First-principles data

HfO2 (Pca21), Sc on Hf's site next to Si on Hf's site; HSE; E(0/-) - E_VBM 1.19 eV; E_CBM - E(0/-) 4.90 eV; E(-/2-) - E_VBM 5.02 eV; E_CBM - E(-/2-) 1.06 eV; E(2-/3-) - E_VBM 5.26 eV; E_CBM - E(2-/3-) 0.82 eV
Cu2TiTe3 (C2/m), Nb on Ti's site; r²SCAN with HSE06 band edges; E(+/0) - E_VBM 0.26 eV; E_CBM - E(+/0) 0.13 eV
C17H16N2 (P-1), O on N's site, site 2i at 0.17 0.87 0.19; HSE; E(+/0) - E_VBM 0.95 eV; E_CBM - E(+/0) 2.63 eV; E(0/-) - E_VBM 3.47 eV; E_CBM - E(0/-) 0.11 eV
HfZrO4 (Pc), La on Zr's site next to Mg on Hf's site, an ordered alloy; PBE0 (remark: the host may rearrange around La_Zr–Mg_Hf(-1)); E(-/3-) - E_VBM 2.04 eV
C3H4BN2Cl3 (P-1), Cl vacancy, site 2i at 0.26 0.25 0.94; DD-RSH-CAM; E(+/-) - E_VBM 3.89 eV; E_CBM - E(+/-) 3.74 eV
Ga2ZnSe4 (P-42m), Li_Zn; HSE (remark: further charges may be stable); E(0/-) - E_VBM 0.41 eV; E_CBM - E(0/-) 1.77 eV
thoreaulite (Ta2SnO6), Vac_O, site 8f at 0.07 0.08 0.59; DD-RSH-CAM (remark: further charges may be stable); E(2+/+) - E_VBM 2.13 eV; E_CBM - E(2+/+) 1.37 eV; E(+/0) - E_VBM 2.16 eV; E_CBM - E(+/0) 1.34 eV
BaSrO2 (R-3m), N on O's site; r²SCAN with HSE06 band edges; E(0/-) - E_VBM 2.46 eV; E_CBM - E(0/-) 1.54 eV
BaSi6N8 (Imm2), P on N's site, site 4c at 0.22 0 0.54; HSE; E(+/0) - E_VBM 0.89 eV; E_CBM - E(+/0) 3.63 eV
ZrCa2O4 (Pbam), Vac_O, site 4g at 0.23 0.04 0; HSE (remark: further charges may be stable); E(2+/+) - E_VBM 3.27 eV; E_CBM - E(2+/+) 2.20 eV; E(+/0) - E_VBM 4.14 eV; E_CBM - E(+/0) 1.33 eV
CaFe2O4-type Co2CaO4, N_O, site 4c at 0.08 0.25 0.57; HSE; E(0/-) - E_VBM 1.70 eV; E_CBM - E(0/-) 1.86 eV
HfCu2Te3 (C2/m), Vac_Cu, site 4i at 0.29 0 0.58; HSE; E(0/-) - E_VBM 0.02 eV; E_CBM - E(0/-) 0.53 eV
K3SmP2O8 (P2_1/m), Vac_O, site 2e at 0.94 0.25 0.9; HSE (remark: further charges may be stable; By its imaginary polar vibration the perfect crystal would distort at 0 K, and these numbers are for the undistorted form; 4f levels left out); E(2+/+) - E_VBM 1.95 eV; E_CBM - E(2+/+) 4.88 eV; E(+/0) - E_VBM 2.66 eV; E_CBM - E(+/0) 4.18 eV
monoclinic ZrO2, Hf_Zr–Ga_Zr; PBE0 (remark: the host may rearrange around Ga_Zr–Hf_Zr(+1); the host may rearrange around Ga_Zr–Hf_Zr(+2)); E(2+/+) - E_VBM 0.64 eV
spinel Ge3N4, O_N; DD-RSH-CAM; E(+/-) - E_VBM 3.55 eV; E_CBM - E(+/-) 0.29 eV
ScSbTe<sub>3</sub> (Pnma, no. 62), Sb-site Eu; r²SCAN+rVV10 with HSE06 band edges (remark: further charges may be stable); E(0/-) - E_VBM 0.20 eV; E_CBM - E(0/-) 0.95 eV
Ag2Zr(SeO3)2F2 (Cmce), Al on Zr's site; DD-RSH-CAM (remark: further charges may be stable); E(0/-) - E_VBM 1.74 eV; E_CBM - E(0/-) 3.80 eV
KPO3 (P2_1/c), Vac_O, site 4e at 0.27 0.55 0.03; HSE (remark: further charges may be stable); E(2+/0) - E_VBM 2.88 eV; E_CBM - E(2+/0) 4.16 eV
KZn4P3 (R-3m), interstitial Zn; HSE (remark: further charges may be stable); E(2+/0) - E_VBM 0.76 eV; E_CBM - E(2+/0) 0.44 eV
Ga4BaO7 (Pmn2_1), H_i; HSE; E(+/-) - E_VBM 4.26 eV; E_CBM - E(+/-) 0.32 eV
zinc-blende InSb (F-43m), interstitial In; HSE; E(+/0) - E_VBM 0.36 eV; E_CBM - E(+/0) 0.00 eV
ordered AgAlTe0.5S1.5 (C2), F_S, site 4c at 0.25 0.29 0.7; HSE; E(+/-) - E_VBM 2.04 eV; E_CBM - E(+/-) 0.55 eV
Nb3KO8 (Cmcm), H_i; DD-RSH-CAM (remark: further charges may be stable); E(+/0) - E_VBM 4.90 eV; E_CBM - E(+/0) 0.79 eV
Sr6SeS5 (C2/m), interstitial H; r²SCAN+rVV10 with HSE06 band edges; E(+/-) - E_VBM 2.05 eV; E_CBM - E(+/-) 1.31 eV